Computed values

## ZnN6 [C2]
DFT-PBEsol results
remark: doubtful
me*: 1.35 m_0

## Al2BP2As [P3m1], (11-20)-oriented surface, slab thickness = 3.7 Å
DFT-r2SCAN results
average nearest-neighbor distance: 2.106 Å
film thickness (nucleus to nucleus): 2.393 Å
separation of the closest pair of atoms: 1.916 Å

## Ba6GaSb2 [P31m], neutral Ga-on-Sb antisite, 27-atom cell, from the pure elements
optPBE-vdW results
remark: doubtful: it includes the strain energy of another functional's geometry
defect formation enthalpy ΔHf: 1.64 eV

## Fe2MnSnN [P4/mmm], cobalt-for-iron substitution, 1 in every 12 substituted
DFT-r2SCAN results
remark: doubtful
energy of substitution: -0.05 eV